crystal & space group & case & theory & E$_m$ along [0 1 0] [eV] \\
\hline
monoclinic Ga$_2$O$_3$ & C2/m & interstitial K (K$_{i}$) diffusion, β-phase, charge state +1 & HSE & 0.42 \\